Calculations on vacancy-mediated Sn diffusion on the Sc sublattice in cubic Sc2O3 (path: the lowest for long-range travel, charge -2) with DFT-PBEsol (remark: a rival form or path lies close; not checked against measurements) yield a lowest principal value of the migration dipole tensor, P_saddle − ⟨P_ground⟩ with the ground state averaged over its orientations (positive when it dilates the lattice) of -8.5 eV, an intermediate principal component of the activation elastic dipole, saddle point minus orientation-averaged ground state (positive if it expands the crystal) of 0.3 eV and a maximum eigenvalue of the elastic dipole difference P_saddle − ⟨Pgs⟩, with ⟨ ⟩ the average over orientations (positive = expansive) of 13.7 eV.
With hybrid DFT (HSE06), we obtain for Al hopping between interstitial positions in BN [F-43m, cubic] (path: the lowest for long-range travel, charge +3) (remark: not checked against measurements) a lowest principal value of the migration dipole tensor, P_saddle − ⟨P_ground⟩ with the ground state averaged over its orientations (positive when it dilates the lattice) of -20.9 eV, an intermediate principal component of the activation elastic dipole, saddle point minus orientation-averaged ground state (positive if it expands the crystal) of 16.0 eV and a maximum eigenvalue of the elastic dipole difference P_saddle − ⟨Pgs⟩, with ⟨ ⟩ the average over orientations (positive = expansive) of 16.0 eV.
With DFT-PBEsol, we obtain for Ag migration by the interstitial mechanism in rutile SnO2 [P42/mnm] (path: the lowest for long-range travel along one line, charge +1) (remark: not checked against measurements) a lowest principal value of the migration dipole tensor, P_saddle − ⟨P_ground⟩ with the ground state averaged over its orientations (positive when it dilates the lattice) of -0.4 eV, an intermediate principal component of the activation elastic dipole, saddle point minus orientation-averaged ground state (positive if it expands the crystal) of 1.4 eV and a maximum eigenvalue of the elastic dipole difference P_saddle − ⟨Pgs⟩, with ⟨ ⟩ the average over orientations (positive = expansive) of 4.4 eV.